rev-vdW-DF2 run on the reaction Me-amd* → CH3NC(CH3)NCH2* + H* on Ru(10-15) precovered with 3.0 O per nm², 1.35 nm² cell, Me-amd: N,N'-dimethylacetamidinate finished: r(C···H) of the scissile bond in the transition structure = 1.51 angstrom, magnitude of the imaginary frequency at the transition state in the rigid-slab approximation = 973 cm-1, q_Bader(ads) at the TS = -0.34 e, ZPE difference between transition state and initial state = -0.17 eV
rev-vdW-DF2 run on the reaction Rh(MeCp)(chd)* → Rh(cyclo[C(CH2)CHCHCHCH])(chd)* + H* on Rh(211) precovered with 1.7 (MeCp) per nm², 1.78 nm² cell, chd: 1,3-cyclohexadiene (remark: the layer has a lower arrangement that the search missed) finished: r(C···H) of the scissile bond in the transition structure = 1.48 angstrom, magnitude of the imaginary frequency at the transition state in the rigid-slab approximation = 961 cm-1, q_Bader(ads) at the TS = -0.07 e, ZPE difference between transition state and initial state = -0.18 eV
rev-vdW-DF2 run on *CH3CH2CCHCHCHCH → *CH3CH2CCHCCHCH + *H on the Co/Si-terminated CoSi2(110) facet finished: r(C···H) of the scissile bond in the transition structure = 1.42 angstrom, magnitude of the imaginary frequency at the transition state in the rigid-slab approximation = 1135 cm-1, q_Bader(ads) at the TS = -2.10 e, ZPE difference between transition state and initial state = -0.15 eV
rev-vdW-DF2 run on the reaction CHCOH* → CCOH* + H* on Ir(100) finished: r(C···H) of the scissile bond in the transition structure = 1.50 angstrom, magnitude of the imaginary frequency at the transition state in the rigid-slab approximation = 862 cm-1, q_Bader(ads) at the TS = -0.31 e, ZPE difference between transition state and initial state = -0.15 eV
rev-vdW-DF2 run on the reaction (CH3)2NNH2* → CH3N(CH2)NH2* + H* on Mo(110) precovered with 1.7 PhEt per nm², 1.75 nm² cell, PhEt: ethylbenzene (remark: the search may have missed a lower arrangement of the layer) finished: r(C···H) of the scissile bond in the transition structure = 1.41 angstrom, magnitude of the imaginary frequency at the transition state in the rigid-slab approximation = 1065 cm-1, q_Bader(ads) at the TS = -0.33 e, ZPE difference between transition state and initial state = -0.17 eV
rev-vdW-DF2 run on the reaction Cu(CH3CH(CH2)CH3)* → Cu(CH3C(CH2)CH3)* + H* on Al/Cu-terminated θ-CuAl2(101) finished: r(C···H) of the scissile bond in the transition structure = 1.75 angstrom, magnitude of the imaginary frequency at the transition state in the rigid-slab approximation = 581 cm-1, q_Bader(ads) at the TS = -1.50 e, ZPE difference between transition state and initial state = -0.15 eV
rev-vdW-DF2 run on CH3NH2* → CH2NH2* + H* on Pt(111) finished: r(C···H) of the scissile bond in the transition structure = 1.45 angstrom, magnitude of the imaginary frequency at the transition state in the rigid-slab approximation = 968 cm-1, q_Bader(ads) at the TS = 0.31 e, ZPE difference between transition state and initial state = -0.17 eV